With HSE, we obtain for monoclinic BeCu2Se4Si (Pc) a calculated VBM–CBM gap of 2.4 eV.

With r²SCAN, we obtain for CoPSe (P213) a heat of formation of -0.4 eV/atom.

With GGA-PBE, we obtain for cubic MnNiSi (F-43m) a mass per unit volume of 5.80 g/cm^3, a signed distance to the hull of all other phases (positive above) of 239 meV/atom, a cohesive energy E_c of 4.64 eV/atom and a DOS at the Fermi level of 0.32 per eV per atom.

Calculations on K2Be(SO4)2 (C2) with HSE yield a magnetization M of 0.0 μ_B/atom.

With GGA-PBE, we obtain for CaNi2Al3 (P6/mmm) an atomic volume of 16 Å3/atom.

With GGA-PBE, we obtain for hexagonal BaO4SiZn (P63) a heat of formation of -2.5 eV/atom.

Calculations on monoclinic I2Po (C2/m) with HSE yield a calculated VBM–CBM gap of 0.6 eV.

With r²SCAN, we obtain for CaSeO3 (P21/c) a heat of formation of -2.0 eV/atom.